DFT results

Ti2ZrNi4Sb4 (I-42m) was studied in PET-OMat-S (machine-learned potential), where its lowest zone-centre optic mode frequency (negative when imaginary) equals 96.86 cm⁻¹.
Cu₂AuZn₃ (P4/mmm) was studied in DFT-PBEsol, where its lowest zone-centre optic mode frequency (negative when imaginary) equals 70.20 cm⁻¹.
Within PET-OMat-S (machine-learned potential), Ti₄RhPd (P4/mmm) ((001) in-plane biaxial strain of -1%) is found to have a lowest zone-centre optic mode frequency (negative when imaginary) of 97.97 cm⁻¹.
Within DFT-HSE06, LaPtGe₃ (I4mm) (uniaxially strained by -1.5% along [001]) is found to have a lowest zone-centre optic mode frequency (negative when imaginary) of 78.96 cm⁻¹.
Within PET-MAD-S 1.6 (machine-learned potential), Si3Sn (C2/m) is found to have a lowest zone-centre optic mode frequency (negative when imaginary) of 65.97 cm⁻¹.
Sr2Cu3O5 (Cmmm) was studied in PET-OMat-S (machine-learned potential), where its lowest zone-centre optic mode frequency (negative when imaginary) equals 57.93 cm⁻¹.
Within DFT-PBEsol, ZrNbAlC (P6̄m2) is found to have a lowest zone-centre optic mode frequency (negative when imaginary) of 76.59 cm⁻¹, a phonon-limited basal-plane resistivity at 300 K of 32.22 μΩ cm, a ρc (phonon-limited, 300 K) of 54.46 μΩ cm, a λe-ph of 0.364 and an average distance an electron travels between collisions at 300 K of 6.209 nm.
Within DFT-PBEsol, Nb₂TiAlC₂ (P6₃mc) is found to have a lowest zone-centre optic mode frequency (negative when imaginary) of 66.96 cm⁻¹, a phonon-limited basal-plane resistivity at 300 K of 19.46 μΩ cm, a ρc (phonon-limited, 300 K) of 41.99 μΩ cm, a λe-ph of 0.251 and an average distance an electron travels between collisions at 300 K of 8.951 nm.
Within DFT-PBEsol, Sn₄PbGeSi₂ (Cm) ((001) in-plane biaxial strain of +3%) is found to have a lowest zone-centre optic mode frequency (negative when imaginary) of 23.44 cm⁻¹.
t-selenium (strained +1.12% in shear between [0001] and [11̄00]) was studied in rev-vdW-DF2, where its lowest zone-centre optic mode frequency (negative when imaginary) equals 114.8 cm⁻¹.
Within DFT-r2SCAN, tetragonal yttrium niobate (I4₁/a) (uniaxially strained by +1.5% along [001]) is found to have a lowest zone-centre optic mode frequency (negative when imaginary) of 105.4 cm⁻¹, an average high-frequency dielectric constant of 4.390, a mean long-wavelength refractive index of 2.095 and a signed birefringence (nε − nω) of -0.061.
Within DFT-PBEsol, Pt3Cd (Pm-3m) (on the lattice of Pt3Ag) (remark: doubtful: differences from other cells or methods may come from unequal k-meshes, smearings or other settings) is found to have a lowest zone-centre optic mode frequency (negative when imaginary) of 125.5 cm⁻¹.